Task: estimate the DFT (PBE) result for the neutral Si vacancy (V_Si) in Zr₃Si₃N₈ (space group R3) (supercell size: 28 atoms, reference: pure elements) (remark: doubtful: it includes the strain energy of another functional's geometry).
Answer: E_f 6.31 eV

Q: What does r2SCAN meta-GGA give for a neutral Sb-on-Ga antisite defect (Sb_Ga) (site 3 of 4) in Ga₄AlSb₅ (space group Cm) (supercell size: 30 atoms, reference: pure elements) (remark: doubtful: it includes the strain energy of another functional's geometry)?
A: The E_f is 1.80 eV.

Q: What does DFT (PBE) give for neutral H in an interstitial position (Hᵢ) in B4 MgO (36-atom simulation cell, O-rich chemical potentials) (remark: doubtful: it includes the strain energy of another functional's geometry)?
A: The E_f is 2.90 eV.

Q: What does RPBE give for a neutral Ru-on-Ta antisite defect (Ru_Ta) in Ti₂TaNbRu₄ (space group P4/mmm) (supercell size: 32 atoms, reference: pure elements) (remark: doubtful: it includes the strain energy of another functional's geometry)?
A: The E_f is 0.84 eV.

Q: What does DFT (PBE) give for the neutral O vacancy (V_O) (next to 1 Cd and 3 Zn) in CdZnO₂ (space group R3m) (supercell size: 28 atoms, reference: pure elements)?
A: The E_f is 3.06 eV.

Task: estimate the PW91 result for the neutral La vacancy (V_La) (18-fold site) in Mg₁₇La₂ (space group P6₃/mmc) (38-atom simulation cell, La-rich chemical potentials) (remark: doubtful: it includes the strain energy of another functional's geometry).
Answer: E_f 2.55 eV

Q: What does SevenNet-l3i5 (machine-learned potential) give for the neutral Fe vacancy (V_Fe) in half-Heusler TaFeSb (space group F-43m) (supercell size: 24 atoms, reference: pure elements)?
A: The E_f is 1.92 eV.

Task: estimate the PBE+D3(BJ) result for a neutral Sn-on-Se antisite in TiSnS3Se (space group P3m1) (24-atom cell, from the pure elements).
Answer: E_f 1.60 eV

Task: estimate the SevenNet-l3i5 (machine-learned potential) result for a neutral Zn-on-Sn antisite defect (Zn_Sn) in ZnSnP₂ (space group P-4m2) (supercell size: 32 atoms, reference: pure elements).
Answer: E_f 0.22 eV

Task: estimate the DFT (PBEsol) result for a neutral O vacancy in β-MnO2 (space group P42/mnm) (24-atom cell, O-rich).
Answer: E_f 3.03 eV

Q: What does DFT-LDA give for a neutral Pd vacancy in half-Heusler HfPdSn (space group F-43m) (24-atom cell, from the pure elements)?
A: The E_f is 3.06 eV.

Q: What does DFT-LDA give for a neutral In-on-Ga antisite (next to 1 As and 3 Sb) in In3Ga2Sb2As3 (space group Cm) (30-atom cell, from the pure elements) (remark: doubtful: it includes the strain energy of another functional's geometry)?
A: The E_f is -0.03 eV.

Task: estimate the vdW-DF-cx result for a neutral In-on-P antisite defect (In_P) (next to 6 In) in In₂AlP₃ (space group P-3m1) (supercell size: 24 atoms, reference: pure elements) (remark: doubtful: it includes the strain energy of another functional's geometry).
Answer: E_f 0.73 eV

Q: What does PBE+D3(BJ) give for the neutral B vacancy (V_B) (site 1 of 3) in AlBN₂ (space group Cm) (supercell size: 36 atoms, reference: pure elements)?
A: The E_f is 7.00 eV.

Task: estimate the MACE-MPA-0 (machine-learned potential) result for a neutral In-on-Al antisite defect (In_Al) in In₂GaAlO₆ (space group R3) (supercell size: 40 atoms, reference: pure elements).
Answer: E_f 4.11 eV

Q: What does PET-OMat-S+D3(BJ) (machine-learned potential) give for a neutral P interstitial in In2GaP3 (space group P3m1) (24-atom cell, from the pure elements)?
A: The E_f is 2.52 eV.

Task: estimate the DFT (PBE) result for the neutral Ta vacancy (V_Ta) in ferroelectric LiTaO₃ (supercell size: 40 atoms, reference: pure elements).
Answer: E_f 17.70 eV

Q: What does TPSS give for a neutral O self-interstitial (Oᵢ) in PdNb₂O₃S₃ (space group Cm) (supercell size: 27 atoms, reference: pure elements) (remark: doubtful: it includes the strain energy of another functional's geometry)?
A: The E_f is -0.41 eV.

Q: What does WC give for a neutral S-on-Ta antisite in MoTaS2Se2 (space group P3m1) (24-atom cell, from the pure elements) (remark: doubtful: it includes the strain energy of another functional's geometry)?
A: The E_f is 4.42 eV.

Q: What does PBE+D3 give for a neutral Cs vacancy in tetragonal CsAuCl3 perovskite (space group I4/mmm) (30-atom cell, from the pure elements) (remark: doubtful: it includes the strain energy of another functional's geometry)?
A: The E_f is 5.79 eV.

Q: What does DFT (PBEsol) give for a neutral Al-on-Ni antisite defect (Al_Ni) in CoNiAl₂ (space group Pmma) (supercell size: 32 atoms, reference: pure elements)?
A: The E_f is 1.59 eV.

Q: What does DFT (PBE) give for a neutral Te-on-Cd antisite defect (Te_Cd) (site 3 of 8) in Cd₈S₄Se₃Te (space group Pm) (supercell size: 32 atoms, reference: pure elements)?
A: The E_f is 2.78 eV.

Q: What does PET-MAD-S 1.6 (machine-learned potential) give for the neutral N vacancy (V_N) in Ti₂CN (space group R-3m) (supercell size: 28 atoms, reference: pure elements)?
A: The E_f is 2.94 eV.

Q: What does MACE-MPA-0 (machine-learned potential) give for a neutral Ga vacancy (site 6 of 7) in InGa7As8 (space group P1) (32-atom cell, from the pure elements)?
A: The E_f is 2.39 eV.

Task: estimate the DFT-LDA result for neutral Cu in an interstitial position (Cuᵢ) in rock salt ScAs (32-atom simulation cell, Sc-rich chemical potentials) (remark: doubtful: it includes the strain energy of another functional's geometry).
Answer: E_f 0.26 eV

Q: What does DFT (PBE) give for the neutral W vacancy (V_W) in MoPt2-type WPt₂ (27-atom simulation cell, Pt-rich chemical potentials) (remark: doubtful: it includes the strain energy of another functional's geometry)?
A: The E_f is 1.19 eV.

Q: What does SCAN give for the neutral P vacancy (V_P) (next to 1 Al and 3 Ga) in Al₂InGa₃N₃P₃ (space group P31m) (supercell size: 36 atoms, reference: pure elements) (remark: doubtful: it includes the strain energy of another functional's geometry)?
A: The E_f is 1.67 eV.

Task: estimate the optB86b-vdW result for the neutral Ge vacancy (V_Ge) in Ge₃N₄ (space group I-43d) (28-atom simulation cell, N-rich chemical potentials) (remark: doubtful: it includes the strain energy of another functional's geometry).
Answer: E_f 7.55 eV

Task: estimate the BLYP result for a neutral H interstitial in L10 PtFe (space group P4/mmm) (32-atom cell, Pt-rich) (remark: not the ground state; doubtful: it includes the strain energy of another functional's geometry).
Answer: E_f 0.89 eV

Q: What does PBE+D3(BJ) give for a neutral Ta-on-Mo antisite defect (Ta_Mo) (site 1 of 2) in TaWMo₂S₈ (space group Pmm2) (supercell size: 24 atoms, reference: pure elements)?
A: The E_f is -0.46 eV.

Q: What does DFT (PBEsol) give for the neutral C vacancy (V_C) in ScTaC₂ (space group P6₃/mmc) (supercell size: 32 atoms, reference: pure elements)?
A: The E_f is 0.45 eV.

Q: What does DFT (PBE) give for a neutral Ti vacancy (next to 6 N) in Ti2VCN2 (space group P3m1) (24-atom cell, from the pure elements) (remark: doubtful: it includes the strain energy of another functional's geometry)?
A: The E_f is 3.24 eV.